monoclinic GaAlB₂N₄ [Pm], +1.5% (010) biaxial strain by PBEsol on HSE06 bands + SOC → 300 K electron mobility averaged over x, y and z 46.06 cm2/V·s, mean electron mobility in the plane of strain at 300 K 56.56 cm2/V·s, out-of-plane electron mobility at 300 K under in-plane strain 25.08 cm2/V·s, orientation-averaged mobility of holes at 300 K 107.4 cm2/V·s, average hole mobility in the strained plane at 300 K 37.99 cm2/V·s, 300 K hole mobility in the direction normal to the strained plane 246.1 cm2/V·s
monoclinic La₄S₄TeSe [C2/m] by SG4 → volume per atom 33.4 A^3/atom